When BiSb7 [R3m] is calculated with r2SCAN+D3(BJ), the lowest optical phonon at the zone centre (negative if imaginary) is 41.35 cm⁻¹.